We ran r²SCAN on BaLuCuTe2S in Cmcm and found that its volume is 27.4 Å³ per atom.
When RbYbBr3 in Pnma is calculated with GGA-PBE, the volume is 36.5 Å³ per atom.
We ran r2SCAN+rVV10 on In(OH)2F in #9 and found that its volume is 9.8 Å³ per atom.
When SrSc2O4 in #63 is calculated with GGA-PBE, the volume is 12.8 Å³ per atom.
We ran r²SCAN on MnHf3N4 in #221 and found that its volume is 11.4 Å³ per atom.
When Li2NbMoO4 in #187 is calculated with r²SCAN, the volume is 9.3 Å³ per atom.
We ran r2SCANh on Cs2TiS3 in #63 and found that its volume is 31.4 Å³ per atom.
When HfGeF8 in #66 is calculated with r2SCAN+rVV10, the volume is 13.2 Å³ per atom.
When Ta6Cu5Al5Si2 in #12 is calculated with GGA-PBE, the volume is 14.4 Å³ per atom.
When NaInAl2S4 in #124 is calculated with r²SCAN, the volume is 21.4 Å³ per atom.
We ran GGA-PBE on Cu4TiS4 in I-42m and found that its volume is 17.6 Å³ per atom.
We ran r2SCAN+rVV10 on KFe4As4 in #65 and found that its volume is 22.7 Å³ per atom.
We ran r²SCAN on Mn3BiSb2 in Cmcm and found that its volume is 22.6 Å³ per atom.
When TiFeRu2 in #225 is calculated with GGA-PBE, the volume is 13.9 Å³ per atom.
We ran HSE on AuAlS2 in #156 and found that its volume is 18.1 Å³ per atom.
When LiBe2(BO3)F2 in #155 is calculated with r²SCAN, the volume is 9.3 Å³ per atom.